Compound	Symmetry	Method	Remark	net magnetization [Bohr magnetons per atom]
MnF4	I4_1/a	r2SCAN+U	the magnetic order is undecided	0.00
wurtzite HgS	P63mc	GGA-PBEsol	-	0.00
Ti3GeO8	C222	r²SCAN	-	0.00
Ca5Al2Si3O14	C2/c	r²SCAN	-	0.00
Ba3Fe2Ga2Al2O12	P2_1	r2SCAN+U	-	0.00
rock-salt SnTe	-	GGA-PBEsol	-	0.00
Ba3P2Se8	P2_1/c	r2SCAN+rVV10	-	0.00
KPF6	Fm-3m	r²SCAN	-	0.00